{"formula": "amorphous In-Ga-Zn-O (In:Ga:Zn = 1:4:1)", "case": "Zn atom (bonded to 4 O; 2.44 Å from the defect) at interstitial H (charge +1; as a hydroxyl; nearest metals Ga at 2.4 Å, Ga at 2.4 Å, Zn at 2.4 Å, Ga at 2.8 Å and Zn at 3.1 Å)", "xc": "r²SCAN", "remark": "not checked against measurements; a learned potential made the glass; without the cell's charged background, about 0.2 eV higher per unit of positive charge; with the core hole its sign may differ", "Zn 1s BE shift (initial state only) vs. mean Zn BE of the defect-free film [eV]": 0.64, "initial-state Zn 1s core-level binding energy shift relative to the same atom in the defect-free structure [eV]": 0.15}
{"formula": "zircon-type ZrSiO₄", "case": "P_Si-P_Si associate, charge +1, spin 1/2, about Cs symmetry, nucleus: P with 4 O at 1.52 to 1.55 Å, part of the defect, 3.7 Å from the atom with the most spin", "xc": "PBEsol on HSE06 geometries", "remark": "this charge is never the stable one", "Voronoi spin population of the atom [electrons]": 0.012}
{"formula": "diamond cubic Si", "sg": "Fd-3m", "case": "Pt on Si's site next to Te on Si's site, charge +1, spin 1/2, about Cs symmetry, nucleus: Si with 4 Si at 2.34 to 2.36 Å, 5.92 Å from the atom with the most spin", "xc": "r²SCAN on HSE06 geometries", "remark": "rough, as it's sensitive to the k-mesh; the isotropic part lacks core polarization", "isotropic hyperfine interaction with the ²⁹Si nucleus [MHz]": -11.5, "²⁹Si anisotropic hyperfine parameter b (with A∥ = a + 2b) [MHz]": -2.38}
{"formula": "threefold As with two Ga and one As neighbour, carrying a dangling bond, near the interface of Al₂O₃ on As-terminated GaAs(001)", "case": "1.2 Å into the GaAs from interface 1, the upper As-terminated (001) face of GaAs against Al2O3, total charge 0, reaction: As-H → bare As + H in a nearby bond", "xc": "HISS", "remark": "one path at one site in one model; the bonds that change differ from those named; an end point may not be fully relaxed; the climb out of an intermediate well exceeds this barrier; more than one step, with one saddle converged; not checked against measurements", "forward barrier height [eV]": 1.27}